First-principles data

We ran harmonic transition-state theory on rev-vdW-DF2 on the reaction Ni(dmap)2* → Ni(dmap)* + dmap* on Al/Ni-terminated NiAl(110) precovered with 1.8 dmap per nm² (1.64 nm² cell, dmap: 1-dimethylamino-2-propoxide) (remark: this method missed its lab check on clean surfaces' barriers; the layer rearranges into a higher form than its reference, and a lower one may exist; the search may have missed a lower arrangement of the layer; DFT didn't follow the whole path; may be too fast, as any rise to the separated fragments isn't counted) and found that its log10 of the forward rate constant in s⁻¹ (200 °C) is 2.2, its log10 of the forward rate constant in s⁻¹ (300 °C) is 4.0 and its log10 of the forward rate constant in s⁻¹ (400 °C) is 5.2.
We ran G0W0@ωB97X-D3(BJ)//ωB97X-D3(BJ) on gaseous SnMe(NMe2) (name: (dimethylamido)(methyl)tin) and found that its binding energy of occupied level 1 (counted from the highest, with levels of like energy grouped) is 8.2 eV.